DFT results

## polar orthorhombic HfO2 containing Si on 6.25% of the cation sites in a planar arrangement, adjacent cation planes normal to the b axis being filled in turn, Hf30Si2O64 simulation cell under stress-free conditions, homogeneous 180° switching with the roles of the ferroelectric and spacer layers reversed
LDA results
remark: not checked against measurements
polarisation switching barrier: 10.7 meV per formula unit
energy of the polarization-reversed state with respect to the starting state, for a fixed dopant arrangement: -16.6 meV per formula unit
spontaneous polarisation along c, taken as half the switched charge: 40.7 μC cm⁻²